Calculated properties

Within DFT-r2SCAN, a Mn substitutional on Sb in famatinite (Cu3SbS4) (substituted fraction x = 1/4) is found to have an a of 5.337 angstrom, a c-axis length of 10.65 angstrom, an average distance from the impurity site to the 4 nearest atoms of 2.299 angstrom and a per-atom volume change ΔV/V_0 of -2.054 %.

Within DFT-HSE06, the (100) surface of Ta2InSe2S2 (Imm2) (5.1 Å film) is found to have a DOS near E_F (about ±0.2 eV) of 0.222 states/eV per atom.

The (100) surface of ScGe2 (Cmcm) (3.9 Å film) was studied in optB86b-vdW, where its WF equals 4.3 eV.

Within r²SCAN+SOC, Nb6PtGa (I4/mmm) (remark: doubtful: it includes the strain energy of another functional's geometry) is found to have a formation energy from the elements of -0.3 eV atom⁻¹.